First-principles data

[rev-vdW-DF2] Sn3CuO4 (space group #99), +1% biaxial strain in the (001) plane: average DOS within approximately ±0.2 eV of the Fermi level = 0.232 states/eV per atom, elastic strain energy = 1.872 meV per atom, mean in-plane stress σ∥ (positive = tensile) = 1.830 GPa
[MACE-MPA-0 (machine-learned potential)] germanium(II) telluride, 2D form (remark: doubtful: it relaxed to a cell whose proportions differ from the given one's by over 8%; without LO-TO splitting): ω_max(Γ) = 192 cm⁻¹
[PBE] quicksilver (space group #166): mass density = 11.28 g cm⁻³ [experiment: Hg (solid, R-3m): density = 14.19 g/cm³ (solid, below melting point)]
[revTPSS] MoH (space group #131) (remark: doubtful: it includes the strain energy of another functional's geometry): E_f = 0.2 eV per atom
[PBE] Mo4Ta (space group #166): average DOS within approximately ±0.2 eV of the Fermi level = 0.836 states/eV per atom
[LDA] ZnPbTe2 (space group #115): cell volume per atom = 35 Å3/atom
[PBE] Mg10GeBi (space group #5), +1.6% biaxial strain in the (001) plane (remark: doubtful): elastic strain energy = 1.936 meV per atom
[MACE-MPA-0 (machine-learned potential)] cubic hafnium(IV) oxide (space group #225): relative total energy (P21/c phase taken as zero) = 72.88 meV per atom
[PBEsol] layered perovskite dirubidium manganese tetrafluoride (remark: doubtful): harmonic average of the effective mass of holes over crystal directions = 7.424 m0
[PBE] silver hydrogen difluoride (space group #166): theoretical minimum direct band gap = 1.553 eV
[vdW-DF-C09] Sn2CaSrO6 (space group #121) (remark: doubtful: it includes the strain energy of another functional's geometry): E_f = -2.4 eV per atom
[LDA] B2 CoAl (space group Pm-3m): cell volume per atom = 11 Å3/atom
[PBE] Co4La2MgGe4 (space group #63): E_f = -0.6 eV per atom
[PBEsol] ZnCd7S8 (space group #156), +0.8% biaxial strain in the (11-20) plane: εzz (z normal to the (11-20) plane) = -0.887 %
[PBE+D3(BJ)] Zr2SSeTe2 (space group #156), -1% uniaxial strain along [1-100]: theoretical energy gap = 0.0 eV
[r²SCAN] Pb4SSe3 (space group #139): electron band mass = 0.17 m0